According to GGA-PBEsol, Ga3N2As in I-4m2 has a density of states within about 0.2 eV of the Fermi level of 0.095 states/eV per atom, a shear modulus (Hill average) of 56.44 GPa, a Young's modulus (Hill average) of 147.4 GPa, an elastic constant C11 of 200.8 GPa, an elastic constant C12 of 88.16 GPa and an elastic constant C13 of 102.1 GPa.